hafnium trialuminide [C2/m]
functional: PBEsol
density of states within about 0.4 eV of the Fermi level: 0.273 states/eV per atom

Ti<sub>2</sub>CSn MAX phase [P6<sub>3</sub>/mmc], biaxially strained by +1.6% in the ordered crystal's own (0001) plane
functional: PBEsol
density of states within about 0.4 eV of the Fermi level: 0.496 states/eV per atom

SnPb<sub>3</sub> [C2/m]
functional: r2SCAN
density of states within about 0.4 eV of the Fermi level: 0.491 states/eV per atom

WRuO<sub>5</sub> [Pmma]
functional: r2SCAN
density of states within about 0.4 eV of the Fermi level: 0.184 states/eV per atom

NbZr<sub>3</sub>C<sub>4</sub> [R-3m], B substituting for C (BC) (next to 6 Zr), 1-in-16 replacement
functional: PBEsol
density of states within about 0.4 eV of the Fermi level: 0.256 states/eV per atom

AgMo<sub>2</sub>KC<sub>2</sub> [P-6m2], neutral vacancy on the C sublattice (VC), cell size N<sub>atoms</sub> = 24
functional: LDA
density of states within about 0.4 eV of the Fermi level: 0.681 states/eV per atom

VHf<sub>2</sub>N<sub>3</sub> [P-3m1], Zr substituting for Hf (Zr<sub>Hf</sub>) (site 1 of 2), 25% Zr doping
functional: MS2
density of states within about 0.4 eV of the Fermi level: 0.464 states/eV per atom

NiCo<sub>4</sub>Si<sub>10</sub> [P-1]
functional: PBEsol
density of states within about 0.4 eV of the Fermi level: 0.290 states/eV per atom

Sc<sub>3</sub>YB<sub>8</sub> [P6/mmm], N substituting for B (NB) (site 1 of 2), 1-in-16 replacement
functional: r2SCAN
density of states within about 0.4 eV of the Fermi level: 0.259 states/eV per atom

PdTeSe [P3m1], Cl substituting for Se (ClSe), 1-in-9 replacement
functional: rSCAN
density of states within about 0.4 eV of the Fermi level: 0.407 states/eV per atom

Fe2Co2Ni3Pt [I4mm]
functional: PBEsol
density of states within about 0.4 eV of the Fermi level: 1.108 states/eV per atom
spin polarisation near the Fermi level: -45.37 %
largest spin moment on one atom: 2.595 μB
energy of mixing from FeCoNi2 and FeCoPt2 in the P4mm structure: -14.26 meV/atom

cubic vanadium monocarbide, Zr substituting for vanadium (Zr<sub>V</sub>), 1-in-16 replacement
functional: SCAN
density of states within about 0.4 eV of the Fermi level: 0.517 states/eV per atom